r2SCAN gives Ni$_{3}$Co$_{2}$Si$_{10}$ [I4/mmm] an electronic DOS in a window of about ±0.4 eV centered on the Fermi energy of 0.174 states/eV per atom.
r2SCAN gives PbNiC [F-43m] a ΔH$_{f}$ of 1.54 eV atom⁻¹.
PBEsol gives TiZr$_{2}$Mo$_{2}$N$_{5}$ [R-3m] a ΔH$_{f}$ of -1.28 eV atom⁻¹.
PBEsol predicts that MoLiP$_{2}$O$_{8}$ [P3] (remark: doubtful: it includes the strain energy of another functional's geometry) has a ΔH$_{f}$ of -2.12 eV atom⁻¹.